r2SCAN+rVV10 predicts that AlMe2Cl adsorbed on diamond(111), with one H on each top C atom (molecular adsorption, coverage 1.14 nm⁻²) has a net Bader charge on the adsorbate of -0.02 e and a vacuum level shift on adsorption of 0.20 eV.
LAK on r2SCAN geometries predicts that an In atom (bonded to 6 O at 2.06 to 2.56 Å) in amorphous InGaZnO$_{4}$ cooled from the melt at 270 K/ps (defect-free, melt-quenched sample 3) (remark: such values missed their lab check, which had only other elements; a learned potential made the glass) has a quadrupole coupling C_Q of ¹¹⁵In of 38 MHz.
ωB97X-D3(BJ) predicts that gaseous Hdmpd (name: 2,4-dimethyl-1,3-pentadiene) has a zero-point energy of 4.643 eV.
r2SCAN+rVV10 gives the band of the antisymmetric deformation of CH3 bonded to O (mixed with the antisymmetric deformation of CH3 bonded to C; 2 modes per cell) at the reacting site after the step O-H* + Hf(MeCp)2Me(OMe) → O-Hf(MeCp)2(OMe)* + CH4 on α-cristobalite SiO2(101) with 4.9 single silanols per nm² (1.6 nm² cell) (remark: not checked against measurements; the product may have lower forms) an infrared intensity (per cell, field normal to the surface) of 6.0 km/mol.
RPBE ΔSCF on r2SCAN+rVV10 geometries gives an N atom (in C11H24HfN3, which has no bond to the surface; bonded to H, 2 C and Hf) of reacted HfCp(NMe2)3 (turned into C11H24HfN3 (with H from the slab, with no bond to the surface)) on Ru(0001) fully covered with fcc-site H (surface coverage 0.99 nm⁻²) (remark: its lab check passed, but had no case like this; other products may be lower; the hole is probably overscreened in this small cell; a charge-transfer final state, so the main line may lie higher) a core-level N 1s binding energy (from the Fermi level, calibrated to one measured line) of 400.89 eV.
PBE0-D3(BJ)//ωB97X-D3(BJ) predicts that an intermediate of the gas-phase ligand exchange Al(CH3)2Cl + BH3 → AlH(CH3)Cl + BH2CH3 (singlet, with both the old and the new bonds) (remark: not checked against measurements) has an enthalpy at 298 K relative to the separated reactants of -139.2 kJ/mol.
r2SCAN+rVV10 predicts that the reaction MoO2Cl2 → MoO2Cl* + Cl* at a full inhibitor layer of methanesulfonic acid (bound by MeSO3H → CH3SO3* + ½ H2; 5.9 per nm²) on bare molybdenum(110) (1.54 nm² surface unit cell) (remark: not checked against measurements; the inhibitors move aside, over an unknown barrier; the top may be a constrained point on the way into the layer) has a transition-state energy (relative to the separated reactants) of 0.22 eV.
LDA predicts that w-Al$_{0.75}$Sc$_{0.25}$N:(Mg,O) with Mg substituting 2.08% of cations and O substituting 2.08% of anions (0 GPa, Al$_{35}$Sc$_{12}$MgN$_{47}$O quasirandom supercell, single configuration) (remark: not checked against measurements) has a lattice constant a of 3.204 Å and a lattice constant c of 4.949 Å.
r2SCAN+rVV10//rev-vdW-DF2 gives the fragmentation of adsorbed CHCCHCHC into CCHCHC and CH adspecies on Si-terminated NbSi$_{2}$(10-12) (remark: not checked against measurements) a reaction energy (each species adsorbed separately) of -0.54 eV.
ωB97M-V/SMD//B3LYP-D4 gives the aqueous cleavage of the Si-N bond of SiF3-NHSi(OH)3 (a cluster model of silicon nitride) by HF (3 further explicit waters, etchant at 1 mol/L, associative path) (remark: this method missed its lab check; ωB97M-V's Si-N barriers are far below those from measured etch rates) a Gibbs energy barrier at 25 °C (largest rise from the reactants or any minimum reached first) of 35.6 kJ/mol and a log10 of the Eyring rate per bond in s⁻¹ (25 °C, 1 mol/L of etchant) of 6.5.
rev-vdW-DF2//r2SCAN+rVV10 gives the reaction MoCp2H2 → C10H11Mo* + H* (by C-H scission; MoCp2H2 = bis(cyclopentadienyl)dihydridomolybdenum) at a full inhibitor layer of acetylacetone (enol) (bound by Hacac → C5H7O2* + ½ H2; 2.7 per nm²) on bare W(110) (1.48 nm² cell) (remark: not checked against measurements; the inhibitors move aside, over an unknown barrier) a transition-state energy (relative to the separated reactants) of 2.22 eV, an activation barrier (from the adsorbed state) of 2.70 eV and a reaction energy (from the separated reactants to the adsorbed products) of 1.60 eV.
r2SCAN+rVV10 predicts that a free-standing (111) film of 5 cation layers cut from polar orthorhombic (Pca21) HfO2 (polar axis c, with 2 × (OH⁻ added on the positive face and H⁺ added on the negative face) per 45 Å² cell) (remark: not checked against measurements) has a mean bond length of O bound to 3 cations (at the polarization's positive face) of 2.15 Å, a mean Bader charge of O bound to 3 cations (at the polarization's positive face) of -1.34 e, a mean bond length of O bound to 4 cations (at the polarization's positive face) of 2.18 Å, a mean Bader charge of O bound to 4 cations (at the polarization's positive face) of -1.33 e, a mean bond length of OH bound to 2 cations (at the polarization's positive face) of 2.21 Å and a mean Bader charge of OH bound to 2 cations (at the polarization's positive face) of -0.71 e.